When Sm3Pd3Bi4 (I-43d) (compare: mixture) is calculated with LDA against the same mixture, the energy in LDA above the mixture of its competing phases is 63 meV per atom.
When Sc3CNF2 (P2_1/m) (compare: mixture) is calculated with LDA against the same mixture, the energy in LDA above the mixture of its competing phases is 27 meV per atom.
We ran LDA against the same mixture on CsCo2As2 (I4/mmm) (compare: mixture) and found that its energy in LDA above the mixture of its competing phases is -195 meV per atom.
When jadeite (NaAlSi2O6) (compare: mixture) is calculated with LDA against the same mixture, the energy in LDA above the mixture of its competing phases is -43 meV per atom.
When NaBa2CuO4 (I4/mmm) (compare: mixture) is calculated with LDA against the same mixture, the energy in LDA above the mixture of its competing phases is -33 meV per atom.
When CuFe3O6 (R3) (compare: mixture) is calculated with LDA against the same mixture, the energy in LDA above the mixture of its competing phases is -45 meV per atom.
When Ti4O5 (I4/m) (compare: mixture) is calculated with LDA against the same mixture, the energy in LDA above the mixture of its competing phases is 13 meV per atom.